1. zinc-blende InP (F-43m), interstitial H, charge 0, spin 1/2, about C3v symmetry, nucleus: P with 4 In at 2.55 to 2.58 Å, 2.58 Å from the atom with the most spin, mean of 3 alike: DD-PBE0 on HSE06 geometries (remark: this charge is never the stable one; the isotropic part lacks core polarization) isotropic ³¹P hyperfine coupling a 162 MHz, axial ³¹P hyperfine coupling b (A∥ = a + 2b) 18.8 MHz